According to rev-vdW-DF2, the band of the Si-O stretch of OH bonded to Si (mixed with the motion of the slab's own bonds; the highest in wavenumber of 3 such; one mode per cell) at the reacting site after the step O-H* + Si(nPr)(OMe)3 → O-Si(OMe)3* + C3H8 on α-cristobalite SiO2(101) with a single-silanol density of 4.9 nm⁻² (cell covering 1.6 square nanometres) (remark: such values missed their lab check in r2SCAN+rVV10; the product may have lower forms) has an ω_harm of 982 cm^-1.